## ordered OsTe0.75Se1.25 (#1)
DFT-HSE06 results
calculated band gap: 0.56 eV

## K3NaMg2Si2O8 (#81)
DFT-HSE06 results
calculated band gap: 5.89 eV

## NaTaS2 (P63/mmc)
DD-r2SCANH with spin-orbit coupling results
calculated band gap: 1.15 eV

## LaAlS3 (Pnma)
DFT-HSE06 results
calculated band gap: 1.46 eV

## GeSeS (#105)
DFT-HSE06 results
calculated band gap: 1.03 eV

## Ga2SnTe4 (I422)
DFT-HSE06 results
calculated band gap: 1.20 eV

## Zn4In2As3I5 (#25)
DD-r2SCANH with spin-orbit coupling results
calculated band gap: 1.50 eV

## HfSnO4 (#13)
DD-r2SCANH with spin-orbit coupling results
calculated band gap: 6.28 eV

## TiWB2 (#38)
DFT-r2SCAN results
calculated band gap: 0.00 eV

## ZnIn2SnN4 (Pmn21)
DFT-HSE06 results
calculated band gap: 1.02 eV

## Sc2VC2N (#194)
DFT-r2SCAN results
calculated band gap: 0.00 eV

## NaBe2AlO4 (#166)
DFT-HSE06 results
calculated band gap: 7.52 eV

## K2MgS2 (Ibam)
DFT-HSE06 results
calculated band gap: 3.86 eV

## monoclinic ZnSiO3 pyroxene
DFT-r2SCAN results
calculated band gap: 4.21 eV

## Ac3NbO7 (#35)
DFT-HSE06 results
calculated band gap: 4.79 eV

## Sr2LaNb4SbO8 (#11)
DFT-HSE06 results
calculated band gap: 0.34 eV